With rVV10, we obtain for CuSb₂GaTe₅ [P3m1] a volume per atom of 29.4 Å^3/atom.

With SevenNet-l3i5 (machine-learned potential), we obtain for Au₂In [P6₃/mmc] a volume per atom of 19.7 Å^3/atom.